Task: estimate the DFT code (LDA) result for Si(111) terminated with 2/3 H and 1/3 Br under +0.8% strain (remark: counted from the hydrogen-terminated face).
Answer: surface stress change Δτ 0.115 N/m

Task: estimate the PBEsol result for ⅔ CN + ⅓ Sb on the C face of 3C-SiC(111) at −1% strain (remark: counted from the hydrogen-terminated face).
Answer: surface stress change Δτ -8.06 N/m

Task: estimate the VASP (PBE) result for Ge(111) terminated with 2/3 Sb and 1/3 P under +0.7% strain (remark: counted from the hydrogen-terminated face).
Answer: surface stress change Δτ 1.27 N/m

Task: estimate the PBEsol result for a 2:1 CN:As mixed monolayer on the silicon face of cubic (3C) SiC(111) strained by −3% (remark: counted from the hydrogen-terminated face).
Answer: surface stress change Δτ -1.63 N/m

Task: estimate the PBEsol result for the Si(111) surface with 2/3 ML OH and 1/3 ML H at a strain of −1.7% (remark: counted from the hydrogen-terminated face).
Answer: surface stress change Δτ 0.216 N/m

Q: What does our DFT code (LDA) give for the (111) diamond surface with 2/3 ML F and 1/3 ML H coverage at a strain of −2.5% (remark: counted from the hydrogen-terminated face)?
A: The surface stress change Δτ is -1.00 N/m.

Q: What does VASP (PBE) give for the Si-terminated (111) surface of zinc-blende SiC with coverages θ_I = 2/3 and θ_NC = 1/3 (remark: counted from the hydrogen-terminated face)?
A: The surface stress change Δτ is -9.32 N/m.

Q: What does our DFT code (LDA) give for Si(111) with mixed Br/CN/I termination (1/3 ML each) under −2% strain (remark: counted from the hydrogen-terminated face)?
A: The surface stress change Δτ is -0.485 N/m.